We ran HSE06 on orthorhombic cesium lead tribromide (Pnma) and found that its calculated min. direct gap is 3.869 eV. We ran HSE12 on β-acetonitrile (MeCN) and found that its calculated min. direct gap is 8.880 eV and its hole effective mass m$_h$* harmonically averaged over directions is 2.004 m_0. We ran PBEsol0 on AgAuCl$_6$ (P312) (biaxially strained by +2.25% in the (0001) plane, cell otherwise fixed) and found that its calculated min. direct gap is 1.986 eV. When ZrSiC$_2$ (R3m) is calculated with HSE06, the calculated min. direct gap is 0.406 eV. We ran TPSS on alpha-B (R-3m) (+1.6% uniaxial strain along [11-20]) and found that its calculated min. direct gap is 2.004 eV. When B (amorphous) is measured, the smallest direct gap is 2.08 eV (298 K, onset of direct absorption, tentative assignment, 0.37 um film, optical absorption). When In2Si2O7 (C2/m) (-3% biaxial strain in the (010) plane) is calculated with DD-RSH-CAM, the calculated min. direct gap is 6.671 eV. When MgIn2O4 (Cmce) (on the lattice of MgLa2O4) is calculated with HSEsol, the calculated min. direct gap is 1.475 eV. We ran DD-r²SCANH on LaKO$_2$ (P6$_3$/mmc) and found that its calculated min. direct gap is 6.459 eV. We ran HSE06 on ordered ZnSe$_{0.375}$Te$_{0.625}$ (P3m1) and found that its calculated min. direct gap is 1.510 eV. We ran r2SCAN on ordered In$_{0.75}$Ga$_{0.25}$TaO$_4$ (C2) (at the lattice parameters of In$_3$GaV$_4$O$_{16}$) and found that its calculated min. direct gap is 4.727 eV. We ran r2SCAN on Al$_2$Sc$_3$Y$_3$N$_8$ (R3m) (-1.5% uniaxial strain parallel to [1-100]) and found that its calculated min. direct gap is 1.169 eV. When Sn4Ge4SeSTe6 (Pm) (-2% biaxial strain in the (001) plane) is calculated with PBE0 (remark: doubtful), the calculated min. direct gap is 0.897 eV. We ran r²SCAN+D3(BJ) on C6Cl6 (P21/c) (+0.5% biaxial strain in the (100) plane) and found that its calculated min. direct gap is 3.640 eV. We ran LDA on carbon dioxide phase III and found that its calculated min. direct gap is 6.731 eV. When ordered Mg$_{0.8}$Zn$_{0.2}$Se$_{0.2}$Te$_{0.8}$ (I-4m2) (at the lattice parameters of Cd$_4$ZnSeTe$_4$) is calculated with vdW-DF2, the calculated min. direct gap is 1.157 eV. We ran HSE06 on scheelite LLF and found that its calculated min. direct gap is 10.09 eV and its median photon energy of the optical transitions is 15.57 eV. As measured, it has a band gap of 10.4 eV (scheelite, single crystal). When Mg2Cd3S3Se2 (Imm2) is calculated with PBEsol0, the calculated min. direct gap is 2.902 eV. We ran r2SCAN on RuVLiSi (F-43m) (at the lattice parameters of LiTaRuSi) and found that its calculated min. direct gap is 1.017 eV. When Ge$_2$Se$_5$ (C2/m) is calculated with r²SCAN0, the calculated min. direct gap is 2.423 eV. When Ga8Te5Se3 (Pm) (Pm order with 19% unlike pairs) is calculated with B3PW91, the calculated min. direct gap is 1.554 eV. When IrNbSi (F-43m) (at the lattice parameters of NbIrGe) is calculated with r²SCAN+SOC, the calculated min. direct gap is 1.181 eV. When ordered Ba$_{0.25}$Sr$_{0.5}$Ca$_{0.25}$S (Cmmm) ((001) biaxial strain, ε = -3%) is calculated with PBE0, the calculated min. direct gap is 3.812 eV. We ran DD-PBE0 on SnAg$_2$Cl$_6$ (R-3) (biaxially strained by -3% in the (0001) plane, cell otherwise fixed) and found that its calculated min. direct gap is 3.911 eV. When stillwellite-type strontium borophosphate is calculated with HSE06, the calculated min. direct gap is 7.464 eV and the median photon energy of the optical transitions is 15.29 eV. When Al$_2$InP$_3$ (Imm2) is calculated with r2SCAN, the calculated min. direct gap is 1.957 eV. We ran HSE06+D3 on CH$_3$F (P2$_1$/c) and found that its calculated min. direct gap is 9.046 eV. When barium selenide (P6$_3$mc) is calculated with DD-RSH-CAM, the calculated min. direct gap is 3.820 eV. Experiment gives BaSe (phase not stated) a smallest direct gap of 3.66 eV (2 K, at X). We ran PBEsol on ZnCd$_2$Mg$_3$Se$_6$ (P3m1) (at the lattice parameters of Mg$_3$Cd$_2$ZnS$_6$) and found that its calculated min. direct gap is 1.335 eV. We ran HSE06 on zircon-type hafnium orthosilicate (-0.5% uniaxial strain parallel to [001]) (remark: doubtful: the k-points may have missed a band edge, or a crossing of bands) and found that its calculated min. direct gap is 7.668 eV. We ran r2SCAN on AuS$_2$Cl (C222$_1$) (uniaxially strained by +1% along [100], zero transverse strain) and found that its calculated min. direct gap is 1.393 eV. We ran N12-SX on LiScHf2O6 (R3) and found that its calculated min. direct gap is 6.576 eV. We ran LDA on ordered MgS$_{0.25}$Se$_{0.5}$Te$_{0.25}$ (C222) (+0.8% uniaxial strain parallel to [001]) and found that its calculated min. direct gap is 2.286 eV.